DFT results

Q: What does DD-PBE0 give for interstitial hydrogen in amorphous indium gallium zinc oxide (In:Ga:Zn = 3:2:1) (remark: a learned potential made the glass; not checked against measurements; only 14 of 32 sites gave a value; in r2SCAN it would probably ionise first at some sites; a larger cell would probably lower r2SCAN's barrier at some sites)?
A: The site-to-site standard deviation of the minimum single-hop barrier from metal-bound H to a hydroxyl, q = -1 is 0.29 eV.

Q: What does HISS give for H_i defect in amorphous In-Zn oxide, cation ratio In:Zn = 1:5 (remark: a learned potential made the glass; not checked against measurements)?
A: The σ of the lowest one-hop proton barrier to another O over sites, charge +1 is 0.25 eV.

Task: estimate the HSE06 (relaxed in HSE06) result for an O vacancy occupied by two H in amorphous InGaZnO4 (remark: a learned potential made the glass; not checked against measurements).
Answer: site-to-site standard deviation of the lowest single-hop barrier from two metal-bound H atoms to one metal-bound H and a hydroxyl group in charge state 0 0.34 eV and standard deviation over sites of the lowest single-hop migration barrier for H moving between metal atoms, charge state 0 0.46 eV

Q: What does HISS give for oxygen vacancy in amorphous indium–gallium–zinc oxide (In:Ga:Zn atomic ratio 5:1:6) (remark: a learned potential made the glass; not checked against measurements)?
A: The σ over sites of the lowest single-hop barrier for vacancy migration, charge +2 is 0.27 eV.

Q: What does HSE06 hybrid DFT give for V_O defect in amorphous Ga-Zn oxide, Ga/Zn = 5/1 (remark: a learned potential made the glass; not checked against measurements)?
A: The σ over sites of the lowest single-hop barrier for vacancy migration, charge +2 is 0.44 eV.

Task: estimate the HISS result for V_O defect in amorphous Ga-Zn oxide, Ga/Zn = 1/2 (remark: a learned potential made the glass; not checked against measurements).
Answer: σ over sites of the lowest single-hop barrier for vacancy migration, charge +2 0.40 eV

Task: estimate the r2SCAN meta-GGA result for an O vacancy in amorphous In-Ga-Zn oxide (In:Ga:Zn = 3:1:1) (remark: a learned potential made the glass; not checked against measurements).
Answer: σ over sites of the lowest single-hop barrier for vacancy migration, charge +2 0.29 eV

Q: What does HISS give for interstitial H in amorphous In-Ga-Zn oxide (In:Ga:Zn = 1:4:1) (remark: a learned potential made the glass; not checked against measurements)?
A: The σ of the lowest one-hop proton barrier to another O over sites, charge +1 is 0.28 eV.

Q: What does HISS give for two H sitting in one O vacancy of amorphous In-Ga-Zn oxide having In:Ga:Zn = 2:1:3 (remark: a learned potential made the glass; not checked against measurements; a larger cell would probably lower r2SCAN's barrier at some sites)?
A: The site-to-site standard deviation of the lowest single-hop barrier from two metal-bound H atoms to one metal-bound H and a hydroxyl group in charge state 0 is 0.39 eV.

Q: What does r2SCAN meta-GGA give for interstitial hydrogen in amorphous indium gallium zinc oxide (In:Ga:Zn = 1:1:4) (remark: a learned potential made the glass; not checked against measurements; in r2SCAN it would probably ionise first at some sites)?
A: The standard deviation over sites of the lowest single-hop migration barrier for H moving between metal atoms, charge state -1 is 0.27 eV.

Q: What does HISS give for H_i defect in amorphous Ga-Zn oxide, cation ratio Ga:Zn = 1:5 (remark: a learned potential made the glass; not checked against measurements; a larger cell would probably lower r2SCAN's barrier at most sites)?
A: The site-to-site standard deviation of the minimum single-hop barrier from metal-bound H to a hydroxyl, q = -1 is 0.24 eV.

Task: estimate the HSE06 hybrid DFT result for a V_O filled by one H in amorphous In-Zn-O, In:Zn = 5:1 (remark: a learned potential made the glass; not checked against measurements; in r2SCAN it would probably ionise first at some sites).
Answer: site-to-site standard deviation of the minimum single-hop barrier from metal-bound H to a hydroxyl, q = +1 0.37 eV

Task: estimate the HSE06 (relaxed in HSE06) result for oxygen vacancy in amorphous indium–gallium–zinc oxide (In:Ga:Zn atomic ratio 2:1:2) (remark: a learned potential made the glass; not checked against measurements).
Answer: σ over sites of the lowest single-hop barrier for vacancy migration, charge +2 0.29 eV

Q: What does HISS give for interstitial hydrogen in amorphous indium gallium zinc oxide (In:Ga:Zn = 4:2:3) (remark: a learned potential made the glass; not checked against measurements)?
A: The σ of the lowest one-hop proton barrier to another O over sites, charge +1 is 0.29 eV.

Q: What does HISS give for interstitial H in amorphous In-Zn oxide (In:Zn = 2:1) (remark: a learned potential made the glass; not checked against measurements)?
A: The σ of the lowest one-hop proton barrier to another O over sites, charge +1 is 0.36 eV.

Q: What does r2SCAN meta-GGA give for interstitial hydrogen in amorphous indium gallium zinc oxide (In:Ga:Zn = 1:1:2) (remark: a learned potential made the glass; not checked against measurements; in r2SCAN it would probably ionise first at some sites)?
A: The standard deviation over sites of the lowest single-hop migration barrier for H moving between metal atoms, charge state -1 is 0.31 eV.

Task: estimate the HSE06 (relaxed in HSE06) result for interstitial H in amorphous In-Zn oxide (In:Zn = 1:2) (remark: a learned potential made the glass; not checked against measurements; in r2SCAN it would probably ionise first at some sites; a larger cell would probably lower r2SCAN's barrier at some sites).
Answer: standard deviation over sites of the lowest single-hop migration barrier for H moving between metal atoms, charge state -1 0.36 eV

Q: What does HISS give for a V_O filled by one H in amorphous In-Ga-O, In:Ga = 1:1 (remark: a learned potential made the glass; not checked against measurements; in r2SCAN it would probably ionise first at some sites)?
A: The site-to-site standard deviation of the minimum single-hop barrier from metal-bound H to a hydroxyl, q = +1 is 0.36 eV and the standard deviation over sites of the lowest single-hop migration barrier for H moving between metal atoms, charge state +1 is 0.81 eV.

Q: What does HSE06 hybrid DFT give for H_i defect in amorphous In-Ga oxide, cation ratio In:Ga = 2:1 (remark: a learned potential made the glass; not checked against measurements; in r2SCAN it would probably ionise first at some sites)?
A: The standard deviation over sites of the lowest single-hop migration barrier for H moving between metal atoms, charge state -1 is 0.31 eV.

Q: What does HSE06 (relaxed in HSE06) give for interstitial hydrogen in amorphous indium gallium zinc oxide (In:Ga:Zn = 2:2:1) (remark: a learned potential made the glass; not checked against measurements; in r2SCAN it would probably ionise first at some sites)?
A: The standard deviation over sites of the lowest single-hop migration barrier for H moving between metal atoms, charge state -1 is 0.29 eV.

Task: estimate the r2SCAN meta-GGA result for interstitial hydrogen in amorphous indium gallium zinc oxide (In:Ga:Zn = 1:2:1) (remark: a learned potential made the glass; not checked against measurements).
Answer: σ of the lowest one-hop proton barrier to another O over sites, charge +1 0.29 eV

Q: What does HISS give for interstitial H in amorphous In-Ga-Zn oxide (In:Ga:Zn = 1:3:6) (remark: a learned potential made the glass; not checked against measurements; in r2SCAN it would probably ionise first at some sites)?
A: The standard deviation over sites of the lowest single-hop migration barrier for H moving between metal atoms, charge state -1 is 0.43 eV.

Task: estimate the HSE06 (relaxed in HSE06) result for two H sitting in one O vacancy of amorphous In-Ga-Zn oxide having In:Ga:Zn = 3:1:2 (remark: a learned potential made the glass; not checked against measurements; in r2SCAN it would probably ionise first at some sites; a larger cell would probably lower r2SCAN's barrier at some sites).
Answer: site-to-site standard deviation of the lowest single-hop barrier from two metal-bound H atoms to one metal-bound H and a hydroxyl group in charge state 0 0.27 eV

Q: What does HSE06 (relaxed in HSE06) give for oxygen vacancy in amorphous indium–gallium–zinc oxide (In:Ga:Zn atomic ratio 1:3:2) (remark: a learned potential made the glass; not checked against measurements)?
A: The σ over sites of the lowest single-hop barrier for vacancy migration, charge +2 is 0.35 eV.